Simulation summary

Compound & Space group & Case & Method & Result & experiment \\
\hline
InRhLi$_2$ & F$\bar{4}$3m, no. 216 & under 5 GPa & DFT-LDA & atomic volume 14 Å3/atom & - \\
1T-HfSe2 & P-3m1 & -4.5% biaxial strain in the (0001) plane & PBE+D3(BJ) & length of lattice vector a 3.549 Å; lattice parameter c 6.178 Å; theoretical density 8.292 g/cc; mean nearest-neighbor separation 2.639 Å; shortest center-to-vertex distance in the Hf coordination polyhedron 2.639 Å; first-shell Hf bond distance (max.) 2.639 Å & unstrained HfSe2 (CdI2 type, P-3m1): a = 3.748 Å; unstrained HfSe2 (P-3m1): density 7.46 g/cm³ \\
ordered Ge$_{0.5}$Si$_{0.5}$O$_2$ & Cmmm, no. 65 & at the lattice parameters of SnSiO$_4$ & r2SCAN meta-GGA & m$_e$* 0.25 m_e & - \\
cadmium bromide & - & 2D slab & DFT (PBE) & average in-plane Young's modulus Y$_{2D}$ 22.18 N/m & - \\
MgCd2Te3 & P3m1 & +2% biaxial strain in the (0001) plane & PET-OMat-S+D3(BJ) (machine-learned potential) & strain energy 5.399 meV per atom; ⟨σ$_∥$⟩ (tension positive) 1.298 GPa & - \\
PbAl$_2$SrO$_6$ & I$\bar{4}$2m, no. 121 & - & MACE-MPA-0+D3(BJ) (machine-learned potential) & atomic volume 11 Å3/atom & - \\
SnTaSe$_4$ & - & 2D slab & AM05 & work function Φ 5.3 eV & - \\
BiSbS$_3$ & - & 2D slab & rev-vdW-DF2 & E$_{vac}$ − E$_{CBM}$ 5.4 eV & - \\
Pt2TlS3 & P-3m1 & +0.75% biaxial strain in the (0001) plane & SevenNet-l3i5 (machine-learned potential) & strain energy 0.772 meV per atom; ⟨σ$_∥$⟩ (tension positive) 0.706 GPa & - \\
Lu$_2$BiLaO$_6$ & P$\bar{3}$m1, no. 164 & - & vdW-DF2 & direction-averaged hole mass m$_h$ (harmonic mean) 1.657 m_e & - \\
rock-salt lead telluride & - & under 1.5 GPa & DFT (PBEsol) & melting point 1191 K & PbTe (altaite, Fm-3m) at ambient pressure: melting point 917 °C \\
sodalite-type tetracalcium trialuminate & - & ε$_{biax}$ = -3% in the (001) plane, all other strains zero & DFT (PBE) & m$_e$* 0.47 m_e & - \\